DFT results

- MoPt2-type WPt2, silver substitutional on tungsten, 1 in 9: HSE06 electronic density of states near the Fermi level (within about 0.4 eV) 0.427 states/eV per atom
- palladium tin sulfide PdSnS (P213, cubic): PET-OMAD-S (machine-learned potential) E_f -0.57 eV/atom
- magnesium cadmium mercury sulfide Mg2Cd5HgS8 (Fmm2, orthorhombic): PBEsol+D3 (remark: doubtful: it includes the strain energy of another functional's geometry) mixing enthalpy with respect to P-4m2 MgCd3S4 and P-4m2 MgHg3S4 -0.286 meV atom⁻¹
- ZrSn3SSe7 (P1), Te substituting for Se (site 1 of 7), 1 in 14: rVV10 cell length a 3.900 Å, cell length b 6.807 Å, unit-cell edge length c 12.88 Å, ⟨dNN⟩ (dopant site, 3-fold coordination) 2.986 Å, relative change in volume per atom 2.133 %